Calculated properties

[PW6B95-D3(BJ)//ωB97X-D3(BJ)] gas-phase oxidative-addition pathway from Ru(CO)4 + PH3 to RuH(PH2)(CO)4 (remark: the same calculation in ωB97M-V missed its lab check on transition metals' reaction enthalpies): reaction enthalpy at 298 K = -103.0 kJ/mol
[ωB97M-V//ωB97X-D3(BJ) (ωB97X-V for some structures)] gas-phase addition MoO2(acac)2 + SiH2Cl2 → MoO(SiH2ClO)(acac)2Cl, acac: acetylacetonate (remark: not checked against measurements): reaction enthalpy at 298 K = -5.3 kJ/mol, Gibbs energy of reaction at 100 °C and 1 bar = 60.7 kJ/mol, Gibbs energy of reaction at 200 °C and 1 bar = 79.3 kJ/mol, Gibbs energy of reaction at 300 °C and 1 bar = 97.9 kJ/mol, Gibbs energy of reaction at 400 °C and 1 bar = 116.4 kJ/mol
[PBE0-D3(BJ)//ωB97X-D3(BJ) (ωB97X-V for some structures)] gas-phase oxidative addition Ru(PhEt) + PH3 → RuH(PhEt)(PH2), PhEt: ethylbenzene (remark: the same calculation in ωB97M-V missed its lab check on transition metals' reaction enthalpies): reaction enthalpy at 298 K = -224.9 kJ/mol
[r²SCAN-D4//ωB97X-D3(BJ)] gas-phase ligand exchange between RuCl4 and AlI3 to form RuCl3I and AlClI2 (remark: not checked against measurements; a ground state's spin is unsure): reaction enthalpy at 298 K = -49.6 kJ/mol
[CCSD(T)//ωB97X-D3(BJ)] gas-phase abstraction Al(CH3CH(CH3)O)(CH3)2 + O → Al(CH3C(CH3)O)(CH3)2 + OH: reaction enthalpy at 298 K = -34.4 kJ/mol
[CCSD(T)//ωB97X-D3(BJ)] addition WOCl4(g) + H2S(g) → W(OH)(SH)Cl4(g) (remark: not checked against measurements): reaction enthalpy at 298 K = 62.5 kJ/mol
[ωB97M-V//ωB97X-D3(BJ)] the gas-phase protolysis RhCl3 + PH3 → Rh(PH2)Cl2 + HCl (remark: this method missed its lab check on transition metals' reaction enthalpies; a ground state's spin is unsure): reaction enthalpy at 298 K = -70.7 kJ/mol, Gibbs energy of reaction at 100 °C and 1 bar = -73.3 kJ/mol, Gibbs energy of reaction at 200 °C and 1 bar = -74.4 kJ/mol, Gibbs energy of reaction at 300 °C and 1 bar = -75.8 kJ/mol, Gibbs energy of reaction at 400 °C and 1 bar = -77.3 kJ/mol
[ωB97M-V//ωB97X-D3(BJ)] oxidative addition [Rh(Me-amd)(CO)] + HBr → [RhH(Me-amd)Br(CO)] in the gas phase, Me-amd: N,N'-dimethylacetamidinate (remark: this method missed its lab check on transition metals' reaction enthalpies): reaction enthalpy at 298 K = -156.1 kJ/mol, Gibbs energy of reaction at 100 °C and 1 bar = -100.0 kJ/mol, Gibbs energy of reaction at 200 °C and 1 bar = -84.6 kJ/mol, Gibbs energy of reaction at 300 °C and 1 bar = -69.2 kJ/mol, Gibbs energy of reaction at 400 °C and 1 bar = -53.9 kJ/mol
[ωB97M-V//ωB97X-D3(BJ)] gas-phase oxidative addition Ir(Me-amd)(CO) + H2 → IrH2(Me-amd)(CO), Me-amd: N,N'-dimethylacetamidinate (remark: this method missed its lab check on transition metals' reaction enthalpies): reaction enthalpy at 298 K = -182.0 kJ/mol, Gibbs energy of reaction at 100 °C and 1 bar = -136.4 kJ/mol, Gibbs energy of reaction at 200 °C and 1 bar = -123.8 kJ/mol, Gibbs energy of reaction at 300 °C and 1 bar = -111.1 kJ/mol, Gibbs energy of reaction at 400 °C and 1 bar = -98.4 kJ/mol
[PBE0-D3(BJ)//ωB97X-D3(BJ)] the gas-phase protolysis WClF5 + HCl → WCl2F4 + HF (remark: the same calculation in ωB97M-V missed its lab check on transition metals' reaction enthalpies): reaction enthalpy at 298 K = 27.4 kJ/mol
[ωB97M-V//ωB97X-D3(BJ)] MoBr4 + SiH2 → Mo(SiH2Br)Br3 (insertion, gas phase) (remark: this method missed its lab check on transition metals' reaction enthalpies): reaction enthalpy at 298 K = -228.1 kJ/mol, Gibbs energy of reaction at 100 °C and 1 bar = -174.3 kJ/mol, Gibbs energy of reaction at 200 °C and 1 bar = -159.3 kJ/mol, Gibbs energy of reaction at 300 °C and 1 bar = -144.3 kJ/mol, Gibbs energy of reaction at 400 °C and 1 bar = -129.3 kJ/mol
[ωB97M-V//ωB97X-D3(BJ)] isolated-molecule (gas-phase) reaction Hf(N(CH3)2)4 + HI → Hf(N(CH3)2)3I + HN(CH3)2 (remark: this method missed its lab check on transition metals' reaction enthalpies): reaction enthalpy at 298 K = -109.3 kJ/mol, Gibbs energy of reaction at 100 °C and 1 bar = -113.2 kJ/mol, Gibbs energy of reaction at 200 °C and 1 bar = -114.8 kJ/mol, Gibbs energy of reaction at 300 °C and 1 bar = -116.3 kJ/mol, Gibbs energy of reaction at 400 °C and 1 bar = -117.7 kJ/mol